Simulation summary

rev-vdW-DF2 run on reaction MoO(acac)2(OH)* → MoO(acac)2* + OH* on Mo(321), acac: acetylacetonate finished: d_TS(Mo-O), breaking bond = 2.73 Å, ν‡ (magnitude of the imaginary frequency, fixed slab) = 142 cm^-1, total net Bader charge of the adsorbed species in the TS geometry = -3.28 e, ΔE_ZPE‡ for the forward reaction = 0.03 eV